Simulation summary

At the r2SCAN+U shifted to the HSE06 gap level, Ca3Fe6Sn2O16 (Pm) shows a refractive index at long wavelengths of 2.10, an electronic permittivity of 4.41, a refractive index at 589 nm of 2.19, a birefringence at long wavelengths of 0.095, a birefringence at 589 nm of 0.114 and an onset of direct absorption at 1 per μm of 3.07 eV.